Computed values

r2SCAN run on zinc oxide (P6₃mc, #186), wurtzite structure, in shear on (11-22) along [-1-123], other stresses relaxed finished: shortest Zn-O distance (among the unstrained crystal's neighbours, at the highest stress) = 1.97 Å, longest Zn-O distance (among the unstrained crystal's neighbours, at the highest stress) = 2.00 Å
ωB97X-D3(BJ) run on gaseous Zn(OH)(acac), name: (acetylacetonato)(hydroxo)zinc finished: shortest Zn-O distance (center to ligand) = 1.802 Å, longest Zn-O distance (center to ligand) = 1.940 Å, smallest O-Zn-O angle = 96 degrees, largest O-Zn-O angle = 134 degrees
PBE0-D3(BJ) run on gaseous Zn(acac)2(PH3), acac: acetylacetonato finished: shortest Zn-O distance (centre to ligand) = 1.933 Å, longest Zn-O distance (centre to ligand) = 1.942 Å, Zn-P distance (centre to ligand) = 3.987 Å, intrinsic atomic orbital charge on the central Zn = 1.53 e, Bader charge on the central Zn = 1.39 e
PBE0-D3(BJ) run on gaseous Zn(acac)2(NH3), acac: acetylacetonato finished: shortest Zn-O distance (centre to ligand) = 1.973 Å, longest Zn-O distance (centre to ligand) = 2.062 Å, Zn-N distance (centre to ligand) = 2.112 Å, intrinsic atomic orbital charge on the central Zn = 1.52 e, Bader charge on the central Zn = 1.39 e
ωB97X-D3(BJ) run on gaseous Zn(OtBu)2⁺, doublet, cation of: bis(tert-butoxo)zinc finished: shortest Zn-O distance (center to ligand) = 1.743 Å, longest Zn-O distance (center to ligand) = 1.883 Å, O-Zn-O angle = 173 degrees
PBE0-D3(BJ) run on gaseous Zn(acac)2(AsH3), acac: acetylacetonato finished: shortest Zn-O distance (centre to ligand) = 1.935 Å, longest Zn-O distance (centre to ligand) = 1.938 Å, Zn-As distance (centre to ligand) = 3.904 Å, intrinsic atomic orbital charge on the central Zn = 1.53 e, Bader charge on the central Zn = 1.39 e
ωB97X-D3(BJ) run on gaseous Zn(OH)(hfac), name: (hexafluoroacetylacetonato)(hydroxo)zinc finished: shortest Zn-O distance (center to ligand) = 1.789 Å, longest Zn-O distance (center to ligand) = 1.961 Å, smallest O-Zn-O angle = 93 degrees, largest O-Zn-O angle = 136 degrees
PBE0-D3(BJ) run on gaseous Zn(acac)2(PMe3), acac: acetylacetonato finished: shortest Zn-O distance (centre to ligand) = 1.965 Å, longest Zn-O distance (centre to ligand) = 2.113 Å, Zn-P distance (centre to ligand) = 2.401 Å, intrinsic atomic orbital charge on the central Zn = 1.47 e, Bader charge on the central Zn = 1.29 e